| Compound | System | Method | Remark | C_Q(⁷¹Ga) [MHz] | Electric field gradient asymmetry parameter |
|---|---|---|---|---|---|
| low-density non-crystalline InGaZnO4 (mass density 5.24 g/cm³) | Ga atom (bonded to 4 O at 1.80 to 1.94 Å), defect-free, quenched sample 2 | r2SCAN meta-GGA | such values missed their lab check; a learned potential made the glass; the sign means little, as η is near 1 | 20.5 | 0.99 |